First-principles data

SrO [P6₃/mmc, No. 194]
functional: AFQMC
cohesive energy per atom: 5.107 eV atom⁻¹
experimental value: SrO (Fm-3m): cohesive energy = 247 kcal/mol (298 K)

YCuHfS4 [Imma]
functional: hybrid DFT (HSE06)
theoretical bandgap: 0.99 eV

NaLa2AgTe4 [P2/m]
functional: evGW@r2SCAN
theoretical bandgap: 2.10 eV

CaLiScIn [F4̄3m, No. 216]
functional: hybrid DFT (HSE06)
mean atomic volume: 24.8 A^3/atom

Sr2CaSnO [P4/mmm]
functional: DFT (r2SCAN)
remark: doubtful: the cell and its end members may not have kept one structure
mixing energy relative to Ca₃SnO and Sr₃SnO in the Pm3̄m structure: 23.00 meV atom⁻¹

monoclinic InSe, [010]–[100] shear strain: +2.25%
functional: r2SCAN+D3(BJ)
remark: doubtful: two programs disagree under rev-vdW-DF2
theoretical bandgap: 1.34 eV
experimental value: unstrained InSe (phase not stated): band gap = 1.25 eV

ordered NaAgBr₁.₅I₀.₅ [P4/mmm, No. 123]
functional: r2SCAN+SOC
remark: doubtful: the cell and its end members may not have kept one structure
mixing energy relative to Na₄Br₃I and Ag₄Br₃I in the Pm3̄m structure: 17.77 meV atom⁻¹

D0a TiCu₃, under uniaxial strain of -3% in the [010] direction
functional: r2SCAN+D3(BJ)-ATM
mean atomic volume: 12.3 A^3/atom

MgIn₂Se₂Te₂ [P1, No. 1]
functional: DFT-LDA
mean atomic volume: 30.4 A^3/atom

MnSi₄ [Im3̄m, No. 229], at the lattice parameters of MnGe₄
functional: hybrid DFT (HSE06)
magnetization M: 0.74 Bohr magnetons per atom

Ga₄In₂PSb₅ [P3m1, No. 156]
functional: SG4
mean atomic volume: 28.9 A^3/atom

HgAl4As4S [R3m]
functional: r2SCAN+D3(BJ)
mean atomic volume: 23.0 A^3/atom

Sn₂TiSe₄Te₂ [C2/m, No. 12], at a pressure of 4.5 GPa
functional: rVV10
mean atomic volume: 25.4 A^3/atom

Sr₃PbSe₄ [P4/mmm, No. 123], ε_biax = +1% in the (001) plane, all other strains zero
functional: DFT (r2SCAN)
theoretical minimum vertical band gap: 1.671 eV

CoCuSn₄ [P4/mmm, No. 123]
functional: DFT (r2SCAN)
c-axis resistivity–mean free path product: 13.46 10⁻¹⁶ Ω m²

CuCdGaS₃ [Cm, No. 8], (001) plane strained biaxially by +3%
functional: DFT (r2SCAN)
lowest optical phonon frequency at Γ (imaginary shown as negative): 60.83 cm⁻¹